First-principles data

interstitial hydrogen in amorphous SnO2, charge +1, as a hydroxyl whose O is bonded to Sn at 2.05 Å, Sn at 2.06 Å, with the next O 1.76 Å from H / r2SCAN (remark: a learned potential made the glass; this method's wavenumbers just missed their lab check) / harmonic O–H stretch wavenumber 3097 cm^-1 / O–H bond length 1.000 angstrom / net charge on H by Bader partitioning 0.64 e
interstitial H in non-crystalline In-Sb oxide of metal ratio In:Sb = 5:1, charge +1, as a hydroxyl whose O is bonded to In at 2.13 Å, In at 2.21 Å, In at 2.29 Å, with the next O 1.88 Å from H / r2SCAN (remark: a learned potential made the glass; this method's wavenumbers just missed their lab check) / harmonic O–H stretch wavenumber 3502 cm^-1 / O–H bond length 0.978 angstrom / net charge on H by Bader partitioning 0.61 e
interstitial H in non-crystalline In-Sn oxide of metal ratio In:Sn = 9:1, charge -1, as a hydroxyl whose O is bonded to In at 2.10 Å, In at 2.15 Å, with the next O 1.68 Å from H / r2SCAN (remark: a learned potential made the glass; this method's wavenumbers just missed their lab check) / harmonic O–H stretch wavenumber 3210 cm^-1 / O–H bond length 0.990 angstrom / net charge on H by Bader partitioning 0.62 e
interstitial H in amorphous In2O3 (in cells of 150 atoms), charge +1, as a hydroxyl whose O is bonded to In at 2.12 Å, In at 2.17 Å, In at 2.39 Å, with the next O 2.12 Å from H / r2SCAN (remark: a learned potential made the glass; this method's wavenumbers just missed their lab check) / harmonic O–H stretch wavenumber 3621 cm^-1 / O–H bond length 0.972 angstrom / net charge on H by Bader partitioning 0.58 e
interstitial H in non-crystalline Sn-Zn oxide of metal ratio Sn:Zn = 2:1, charge -1, as a hydroxyl whose O is bonded to Sn at 2.05 Å, Sn at 2.22 Å, with the next O 1.68 Å from H / r2SCAN (remark: a learned potential made the glass; this method's wavenumbers just missed their lab check) / harmonic O–H stretch wavenumber 3037 cm^-1 / O–H bond length 1.000 angstrom / net charge on H by Bader partitioning 0.62 e
interstitial H in non-crystalline In-Ge oxide of metal ratio In:Ge = 5:1, charge +1, as a hydroxyl whose O is bonded to Ge at 2.05 Å, In at 2.21 Å, In at 2.24 Å, with the next O 1.74 Å from H / r2SCAN (remark: a learned potential made the glass; this method's wavenumbers just missed their lab check) / harmonic O–H stretch wavenumber 3102 cm^-1 / O–H bond length 0.996 angstrom / net charge on H by Bader partitioning 0.62 e
interstitial H in non-crystalline In-W oxide of metal ratio In:W = 5:1, charge +1, as a hydroxyl whose O is bonded to In at 2.13 Å, In at 2.33 Å, with the next O 2.52 Å from H / r2SCAN (remark: a learned potential made the glass; this method's wavenumbers just missed their lab check) / harmonic O–H stretch wavenumber 3732 cm^-1 / O–H bond length 0.968 angstrom / net charge on H by Bader partitioning 0.57 e
interstitial H in non-crystalline Sn-Zn oxide of metal ratio Sn:Zn = 1:1, charge +1, as a hydroxyl whose O is bonded to Zn at 1.99 Å, Zn at 2.00 Å, Zn at 2.17 Å, with the next O 1.73 Å from H / r2SCAN (remark: a learned potential made the glass; this method's wavenumbers just missed their lab check) / harmonic O–H stretch wavenumber 3337 cm^-1 / O–H bond length 0.983 angstrom / net charge on H by Bader partitioning 0.60 e
interstitial H in non-crystalline In-La oxide of metal ratio In:La = 5:1, charge +1, as a hydroxyl whose O is bonded to In at 2.15 Å, In at 2.28 Å, In at 2.29 Å, with the next O 1.58 Å from H / r2SCAN (remark: a learned potential made the glass; this method's wavenumbers just missed their lab check) / harmonic O–H stretch wavenumber 2710 cm^-1 / O–H bond length 1.016 angstrom / net charge on H by Bader partitioning 0.63 e
H at an interstitial site in amorphous In-W-Zn oxide (In:W:Zn = 3:1:2 at. ratio), charge -1, as a hydroxyl whose O is bonded to In at 2.12 Å, In at 2.29 Å, In at 2.38 Å, with the next O 1.66 Å from H / r2SCAN (remark: a learned potential made the glass; this method's wavenumbers just missed their lab check) / harmonic O–H stretch wavenumber 3324 cm^-1 / O–H bond length 0.982 angstrom / net charge on H by Bader partitioning 0.60 e
H at an interstitial site in amorphous In-Sn-Zn oxide (In:Sn:Zn = 3:1:2 at. ratio), charge -1, as a hydroxyl whose O is bonded to Zn at 2.00 Å, Zn at 2.12 Å, In at 2.24 Å, with the next O 2.29 Å from H / r2SCAN (remark: a learned potential made the glass; this method's wavenumbers just missed their lab check) / harmonic O–H stretch wavenumber 3620 cm^-1 / O–H bond length 0.971 angstrom / net charge on H by Bader partitioning 0.56 e
interstitial H in amorphous In-Sc oxide (In:Sc = 5:1), charge +1, as a hydroxyl whose O is bonded to Sc at 2.13 Å, Sc at 2.14 Å, In at 2.39 Å, with the next O 1.92 Å from H / r2SCAN (remark: a learned potential made the glass; this method's wavenumbers just missed their lab check) / harmonic O–H stretch wavenumber 3413 cm^-1 / O–H bond length 0.980 angstrom / net charge on H by Bader partitioning 0.59 e
interstitial H in non-crystalline In-Zn oxide of metal ratio In:Zn = 1:1, charge +1, as a hydroxyl whose O is bonded to In at 2.08 Å, In at 2.32 Å, In at 2.39 Å, with the next O 1.52 Å from H / r2SCAN (remark: a learned potential made the glass; this method's wavenumbers just missed their lab check) / harmonic O–H stretch wavenumber 2737 cm^-1 / O–H bond length 1.013 angstrom / net charge on H by Bader partitioning 0.63 e
interstitial H in non-crystalline In-Si oxide of metal ratio In:Si = 5:1, charge -1, as a hydroxyl whose O is bonded to In at 2.20 Å, In at 2.30 Å, In at 2.62 Å, with the next O 1.67 Å from H / r2SCAN (remark: a learned potential made the glass; this method's wavenumbers just missed their lab check) / harmonic O–H stretch wavenumber 3344 cm^-1 / O–H bond length 0.981 angstrom / net charge on H by Bader partitioning 0.58 e